Crystal & Space group & System & Functional & Density of states within about 0.2 eV of the Fermi level [states/eV per atom] \\
\hline
CuAl4 & Immm & (001)-oriented surface, 14.0 Å thick film & r2SCAN & 0.405 \\